First-principles data

formula	symmetry	functional	remark	formation energy from the elements [eV per atom]
monoclinic Mo2WS3Te3	Cm, monoclinic	optPBE-vdW	doubtful: it includes the strain energy of another functional's geometry	-0.51
rhombohedral LuYO3	R-3, rhombohedral	GGA-PBEsol	-	-3.59
monoclinic Ta4Sc2LuYO16	C2, monoclinic	rSCAN	doubtful: it includes the strain energy of another functional's geometry	-3.53
tetragonal ordered Hf0.4Zr0.4Ti0.2N	I4mm, tetragonal	r²SCAN	-	-1.90
orthorhombic Hg2ZnTe3	Cmc21, orthorhombic	PBEsol+D3	doubtful: it includes the strain energy of another functional's geometry	-0.09
SrLaCu2As2	P-3m1	r²SCAN	-	-1.01
monoclinic In3P2Sb	Cm, monoclinic	MACE-MPA-0 (machine-learned potential)	-	-0.16
tetragonal PdNi4Ir4	I4/mmm, tetragonal	HSE	-	0.00
monoclinic ordered HgSe0.125S0.375Te0.5	C2, monoclinic	optPBE-vdW	-	-0.09
RhNi3Se8	P-3m1	DFT-LDA	doubtful: it includes the strain energy of another functional's geometry	-0.29
hexagonal Cd3S2Te	P63mc, hexagonal	PET-OMAD-S (machine-learned potential)	-	-0.51
trigonal LuLiTe2	P-3m1, trigonal	r²SCAN	-	-1.47
rhombohedral Fe3Ti2Sb2	R3m, rhombohedral	HSE	doubtful: it includes the strain energy of another functional's geometry	0.01
orthorhombic ordered BaSi0.5Ge1.5	Imm2, orthorhombic	SOGGA	-	-0.51
Sc3Zr3MnBiSb	P-6	r²SCAN	-	-0.50
rhombohedral AlCo3Y2	R-3m, rhombohedral	GGA-PBEsol	-	-0.31